clean CoSi$_2$(111) with the surface stacking sequence Si/Co/Si, surface Co atom (bonded to 7 Si, and to Cl of the adsorbate; 0.5 Å below the adsorbate-free surface's top heavy atom) beside reacted GaCl3 (split into Cl2Ga (on Co and Si) and Cl (on Co and Si)), adsorbate coverage of 0.91 per nm²
functional: RPBE ΔSCF on r²SCAN+rVV10 geometries
remark: its lab check passed, but had no case like this; other products may be lower
Co 2p3/2 CLS relative to the substrate component: -0.24 eV

bare Co(0001), surface Co atom (bonded to 9 Co, and to Ru of the adsorbate; level with the adsorbate-free surface's top heavy atom; one of 3 alike) beside intact adsorbed RuCp2, coverage 1.19 per nm²
functional: PBEsol ΔSCF on r²SCAN+rVV10 geometries
remark: its lab check passed, but had no case like this; partly dissociated, with a bond stretched by over 18%; at best metastable, as a reacted form is lower; about the mean of a spin-split line
Co 2p3/2 CLS relative to the substrate component: -0.05 eV